DFT results

Cu2 Ge1 Se8 Si1 Tl2 [C2, no. 5]
functional: r²SCAN
mean Tl-site bond distance (CN = 4): 2.705 Å

S4 Te1 Tl2 [C2/m, no. 12]
functional: r2SCAN+D3(BJ)
mean Tl-site bond distance (CN = 4): 2.578 Å